crystal & symmetry & method & transverse sound velocity v$_t$ of the polycrystalline aggregate [km s⁻¹] & Debye temperature derived from elastic moduli [K] \\
\hline
YTaO4 & Cmmm & GGA-PBE & 3.391 & 473.3 \\
ordered Sn$_{0.2}$Si$_{0.8}$C & P3m1, #156 & GFN1-xTB (tight binding) & 5.418 & 789.7 \\